1. rhodium silicide (Pnma), Pt diffusing interstitially, axes b < a < c: r2SCAN net atomic charge of Pt from Bader analysis, lowest-energy state -0.91 e, μ(Pt) in the lowest-energy state 0 Bohr magnetons, ΔV_rel (ground state) 22.0 Å3, d_min(Pt-Si) in the lowest-energy configuration 2.41 angstrom, d_min(Pt-Rh) in the lowest-energy configuration 2.77 angstrom
2. adsorbate-free Ni(111), N atom (in H3N2; bonded to H and N, and to 2 Ni of the surface) of the adsorbed product of the step N2H4 → NHNH2* + H* (N2H4 dissociates at a bond to H), coverage 1.20 per nm²: r2SCAN+rVV10 (remark: the product may have lower forms) N-H bond distance 1.02 angstrom, bond distance R(N–N) 1.45 angstrom, length of the shortest bond from nitrogen to surface nickel 1.92 angstrom, length of the longest bond from nitrogen to surface nickel 1.95 angstrom, z − z(top heavy atom of the adsorbate-free surface) 1.6 angstrom
3. cubic diamond (carbon), B–vacancy pair, net spin 0 μB at charge +1 and 1 μB at charge 0: r2SCAN (remark: this method missed its lab check) E(+/0) - E_VBM 0.47 eV, E_CBM - E(+/0) 3.89 eV
4. Ge(100)-(2×1), with one OH and one H on each dimer, and every OH on the same side of the row, O atom (in C9H21O3Ti; bonded to C and Ti; one of 3 alike) of the adsorbed product of the step O-H* + Ti(OiPr)4 → O-Ti(OiPr)3* + iPrOH, coverage 0.78 per nm²: r2SCAN ΔSCF on r2SCAN+rVV10 geometries (remark: its lab check passed, but had no case like this; the product may have lower forms) O 1s core ionization energy (relative to the vacuum level of the surface with no adsorbate, calibrated using one experimental peak) 535.84 eV
5. amorphous oxide of Ga and Zn in the atomic ratio 1:2, O atom (bonded to 2 Ga and 2 Zn at 1.88 to 2.15 Å), defect-free, quenched sample 7: HSE06 on r2SCAN geometries (remark: such values missed their lab check; a learned potential made the glass) ¹⁷O C_Q 3.86 MHz
6. aqueous H3PO4 cleavage of the Si-O bond of Si(CH3)2-O in the ring cluster Si(CH3)2O(SiH2O) (model of a low-k organosilicate dielectric), 3 further explicit waters, etchant at 1 mol/L, associative path: ωB97M-V/SMD//B3LYP-D4 (remark: this method missed its lab check; the change with temperature is unreliable) activation free energy at 80 °C (largest rise from the reactants or any earlier minimum) 64.2 kJ mol⁻¹, log10 of the Eyring rate constant per bond (s⁻¹) at 80 °C and 1 M etchant 3.4, activation free energy at 160 °C (largest rise from the reactants or any earlier minimum) 80.1 kJ mol⁻¹, log10 of the Eyring rate constant per bond (s⁻¹) at 160 °C and 1 M etchant 3.3
7. reaction Sc(MeCp)3* → Sc(cyclo[C(CH2)CHCHCHCH])(MeCp)2* + H* on Al/Sc-terminated Al3Sc(111) precovered with 6.9 H per nm², 2.03 nm² cell: optB88-vdW//rev-vdW-DF2 (remark: the same calculation in rev-vdW-DF2 missed its lab check on clean surfaces' barriers; the barrier may be too high, as the path starts above the reactants' lowest state; the search may have missed a lower arrangement of the layer; any barrier to entering the layer is left out) transition-state level on the energy profile, with the gas-phase reactant as zero 0.05 eV
8. the reaction Ni(acac)2* + H* → Ni(acac)* + Hacac* on Al-terminated Ni2Al3(10-11), Hacac: acetylacetone (enol), acac: acetylacetonate: optB88-vdW//rev-vdW-DF2 (remark: the same calculation in rev-vdW-DF2 missed its lab check; a much lower path may exist; only an estimate, as no saddle converged) reaction barrier referenced to the separately adsorbed reactants 3.32 eV
9. pristine (001) facet of monoclinic-phase WO3, ordered monolayer of the phosphonic acid C6H2F5O3P (R-PO(OH)2 → RPO3H* + H*, R = pentafluorophenyl, H* on a surface anion), 3.69 molecules per nm², 2 per cell: rev-vdW-DF2 (remark: this kind of calculation missed its lab check; such tilts were far too large; protons moved, so the layer isn't quite the equation's product) average chain tilt angle with respect to the surface normal 27 °
10. interstitial O2 molecule in amorphous In-Ga-Zn oxide (In:Ga:Zn = 1:4:1): DD-PBE0 (remark: a learned potential made the glass; not checked against measurements, and a related check on crystals missed) σ(U) over sites next to voids 0.47 eV
11. amorphous HfO2 with 6.7 F per nm², Cl atom (bonded to Ti, and to Hf of the surface) of intact adsorbed TiCl4, coverage 0.84 per nm²: HSE06 ΔSCF on r2SCAN+rVV10 geometries (remark: not checked against measurements; one small patch, and a learned potential made the glass; the surface is metastable, as it has a lower form; a bond of the surface opens) EB(Cl 2p3/2) − EB(Cl 2p3/2, Cl bonded to Ti in TiCl4 gas) -1.72 eV
12. monoclinic gallia, pair made of a Li substitutional on Ga and a Ti substitutional on Ga, in its lowest form at each charge: r2SCAN (remark: the supercell may bias an open shell's anisotropy; not checked against measurements) lowest principal value of the elastic dipole tensor for q = +1, EF = E_VBM (positive = expansive) -0.5 eV, median eigenvalue of Pij for q = +1 and EF = Ev (positive = lattice expansion) 4.1 eV, largest elastic dipole eigenvalue at charge +1, Fermi energy at the valence-band maximum (positive if the lattice expands) 8.6 eV
13. deposition reaction MoCl4 + 3 SiH3CH3 → MoSi2 + SiCl4 + 3 H2 + 3 CH4 (solid MoSi2, all other species gaseous): RPBE//rev-vdW-DF2 (remark: this method missed its lab check, putting depositions too far uphill) electronic energy of reaction -4.43 eV, ΔrG at 200 °C, pi = 1 bar for every gas -5.43 eV, ΔrG at 300 °C, pi = 1 bar for every gas -5.64 eV, ΔrG at 400 °C, pi = 1 bar for every gas -5.86 eV
14. a-As2Se3, one HF molecule, at one cell's lowest site, centred 2.83 Å from the nearest atom of the undisturbed glass, closest contact H to Se 2.12 Å: PBE0-D3(BJ) on r2SCAN+rVV10 geometries (remark: not checked against measurements; a learned potential made the glass) dissolution energy (referenced to the free gas, negative if favorable) -0.45 eV
15. hafnium monocarbide (Fm-3m), Mn impurity, rich limits set by the pure elements or spontaneous vacancies, ignoring other compounds: r2SCAN (remark: this method missed its lab check; this route is in doubt) equilibrium activation energy Q for diffusion via Hf vacancies in the Hf-rich limit, measured from its lowest-energy site 12.35 eV, activation energy for Hf-vacancy-mediated diffusion at equilibrium under C-rich conditions, referenced to the most stable site 10.91 eV
16. ferroelectric orthorhombic (Pca2_1) HfO2(111) sandwiched between short-circuited Pd(111) electrodes, 6 cation planes thick, fcc Pd strained to fit the film, abrupt single-domain model, polarization counted from cubic fluorite: r2SCAN+rVV10 (remark: not checked against measurements) out-of-plane electric field in the film (negative when opposite to the polarization) -1.2 MV/cm
17. OH-terminated α-cristobalite SiO2(101) bearing 4.9 single Si–OH groups per square nanometer, N atom (in C4H12NO3Si; bonded to 2 C and Si; accepting an H bond from O) of the adsorbed product of the step O-SiMe2(NMe2)* + O3 → O-SiMe(NMe2)(OOOMe)* (earlier: SiMe2(NMe2)2 binds at O-H and loses NMe2 as HNMe2), coverage 0.61 per nm²: HSE06 ΔSCF on r2SCAN+rVV10 geometries (remark: its lab check passed, but had no case like this; the product may have lower forms) N 1s core ionization energy (relative to the vacuum level of the surface with no adsorbate, calibrated using one experimental peak) 404.56 eV
18. Hf(NMe2)4 adsorbed on hydroxylated MgO(111), with 13.1 bridging OH per nm², coverage 1.09 per nm², intact: ωB97M-V//r2SCAN+rVV10 (remark: not checked against measurements) E_ads (negative for stable adsorption) -1.11 eV
19. ZB indium(III) phosphide, pair made of a C substitutional on P and a vacancy on the P sublattice, charge +2, atom: In with 1 C at 2.17 Å, 2 P at 2.55 Å and 1 In at 3.38 Å, 2.2 Å from the defect: r2SCAN net Bader charge on In in the ground state 0.83 e, Bader charge difference Δq of In (defective minus pristine crystal) 0.01 e
20. BN (F-43m), Cu on B's site, charge -1, spin 1/2, about Cs symmetry, nucleus: Cu with 4 N at 1.81 to 1.82 Å, part of the defect and with the most spin: HSE06 (remark: transition-metal guests' couplings missed their lab check; much of the isotropic part may be the PAW potential's error; the orbital term is left out, and may be large) ⁶³Cu A-tensor eigenvalue with the smallest absolute value -13.6 MHz, principal value of A(⁶³Cu) with the second-largest magnitude -20.6 MHz, principal value of A(⁶³Cu) with the largest magnitude -538 MHz, core-polarization contribution to the isotropic hyperfine coupling constant of ⁶³Cu -165 MHz
21. gas-phase dissociative ionization e⁻ + Si(OH)2(OEt)2 → Si(OH)2(OEt) + OEt⁺ (rearranged) + 2 e⁻: CCSD(T)//ωB97X-D3(BJ) (remark: not checked against measurements) thermodynamic threshold (T = 0 K) 11.72 eV
22. monoclinic ZrO2 (P21/c), Ge on Zr's site next to a vacancy of O, charge +1, spin 1/2, on the O site with 3 Zr at a mean 2.09 Å, about C1 symmetry, nucleus: O with 3 Zr at 2.10 to 2.20 Å, 2.45 Å from the atom with the most spin: DD-PBE0 on HSE06 geometries (remark: this charge is never the stable one; the sign means little, as η is near 1) oxygen-17 quadrupole coupling constant (QCC) 0.27 MHz
23. adsorbed MoOCl4 on clean CoSi2(111) with a Si–Co–Si triple layer as the outermost layer, coverage 0.91 per nm², intact: vdW-DF2 (remark: not checked against measurements; partly dissociated, with a bond stretched by over 18%; at best metastable, as a reacted form is lower in r2SCAN+rVV10) E_ads (negative for stable adsorption) -1.68 eV
24. Aurivillius-phase SBT (Cmc2_1), Se substitutional on O, on the 8b site with 1 Ta neighbours at a mean 1.89 Å: DD-RSH-CAM (remark: an unsure finite-size correction) E(6+/0) - E_VBM 2.58 eV, E_CBM - E(6+/0) 1.85 eV
25. gaseous Sn(iPr), name: isopropyltin: binary-encounter-Bethe (BEB) theory on G0W0 levels//ωB97X-D3(BJ) (remark: not checked against measurements) electron ionization (EI) cross-section peak energy 60 eV
26. gaseous SI2, name: sulfur diiodide: binary-encounter-Bethe (BEB) theory on Hartree-Fock orbitals with an ωB97M-V threshold (remark: this method missed its lab check) peak total electron-impact ionisation cross-section 13.8 Å²
27. a-GeSe, reaction Ge-Se + H2 → Ge-H + H-Se of one molecule with one Ge-Se bond, at one 2.38 Å bond picked as typical, with the attacked Ge bonded to 2 Se and 2 Ge, and the leaving Se to 2 Ge at an angle of 105° to the bond: r2SCAN+rVV10 (remark: not checked against measurements; a learned potential made the glass) initial-state energy (molecule next to the bond) referenced to the free gas and the bare glass 0.59 eV
28. Si(001)-(2×1) slab with the remaining surface sites passivated by hydrogen, band of the Si-Cl stretch of Cl bonded to Si (mixed with the motion of the slab's own bonds; rock of SiH3 bonded to Si; one mode per cell) at the reacting site after the step SiH3Cl(g) → SiH3* + Cl* (at the two atoms of one dimer (bare Si and bare Si)), 2.4 nm² cell: PBEsol (remark: not checked against measurements; the product may have lower forms; rough, from few k-points) IR band intensity per simulation cell (sum over both field directions parallel to the surface) 2.4 km/mol
29. cubic yttrium(III) oxide, pair made of an Al substitutional on Y and a N substitutional on O, in its lowest form at each charge: DD-r2SCAN (remark: the supercell may bias an open shell's anisotropy; not checked against measurements) minimum principal component of the elastic dipole tensor for q = 0 (positive = expansive) -12.4 eV, intermediate principal elastic dipole component, charge 0 (sign convention: positive = expansive) -9.8 eV, elastic dipole tensor, max. principal value (q = 0, > 0 for expansion) -7.6 eV
30. iridium monosilicide (Pnma), MnP-type structure, axes b < a < c, in shear on (001) along [010], other stresses relaxed: PBEsol Cauchy shear stress τ under 1.4% shear deformation 1.76 GPa, Cauchy shear stress τ under 3.5% shear deformation 4.37 GPa, Cauchy shear stress τ under 7% shear deformation 8.58 GPa, Cauchy shear stress τ under 8.8% shear deformation 10.5 GPa, Cauchy shear stress τ under 10.5% shear deformation 12.3 GPa, Cauchy shear stress τ under 11.3% shear deformation 12.9 GPa
31. tantalum mononitride (P-62m), B diffusing interstitially, at rest B takes a site of N and pushes that atom out: r2SCAN+rVV10 on rescaled r2SCAN geometries (remark: not checked against measurements) migration barrier for 3D diffusion without ZPE correction 3.45 eV, energy barrier to diffusion in 3D with zero-point vibrational energy from r2SCAN 3.46 eV
32. gas-phase ion-pair formation e⁻ + NbCl4(OiPr) → NbCl3(OiPr)⁺ + Cl⁻ + e⁻: PBE0-D3(BJ)//ωB97X-D3(BJ) (remark: not checked against measurements) thermodynamic threshold (T = 0 K) 6.50 eV